DFT results

Formula & Symmetry & Functional & Result \\
\hline
CaLa4Zn & P4/mmm & r2SCAN & atomic volume 35.4 Å³/atom \\
hexagonal Mg4RhPtSi2 & P-6m2, #187 & r2SCAN & 450 nm reflectance 47 %; 550 nm reflectance 50 %; 633 nm reflectance 47 %; 650 nm reflectance 45 % \\
RbK2VO4 & I-42m & r2SCAN & abs(CQ) for K 7.84 MHz; highest NQR transition frequency for K 3.92 MHz; vanadium electric field gradient (Vzz) 0.87 ×10²¹ V/m²; asymmetry parameter of the electric field gradient at V 0.00; abs(CQ) for V 1.09 MHz; highest NQR transition frequency for V 0.234 MHz \\
hexagonal MgPd2Sb & P6_3/mmc, #194 & r2SCAN & avg. Bader charge (Mg) 1.60 e; avg. Bader charge (Pd) -0.80 e; avg. Bader charge (Sb) 0.00 e \\
tetragonal NaZnVO4 & I-4, #82 & r2SCAN & energy above the ground-state hull 20 meV per atom; cohesive energy of the solid 4.89 eV atom⁻¹; density 3.17 g/cm^3 \\
tetragonal La2Ir3AgGa4 & P-4m2, #115 & r2SCAN & L* 79; CIE 1976 a* coordinate -1; b* 1; C* value in CIELAB color space 2 \\
orthorhombic ordered GeTe0.8S0.2 & Imm2, #44 & HSE06 & calculated minimum direct band gap 0.69 eV; bandgap calculated with spin–orbit coupling (SOC) 0.47 eV; calculated spin-orbit-corrected direct band-gap energy 0.60 eV \\
orthorhombic CaLu2S4 & Pnma, #62 & r2SCAN & electron effective mass along b 0.26 m₀; me*[100] 0.56 m₀; electron effective mass me* along the c direction 1.1 m₀ \\